compound, symmetry, method, result
C10H18Cl3N2O5Tb, P-1, r²SCAN+rVV10, hole mass 8° off [110] 3.7 m0; hole mass 19° off [1−10] 8.4 m0
K4Ti4OI12, Cm, r²SCAN+U+rVV10, valence-band hole effective mass at an angle of 6° to c 4.2 m0; valence-band hole effective mass at an angle of 6° to the reciprocal axis a* 7.1 m0; hole mass along the b-axis 13 m0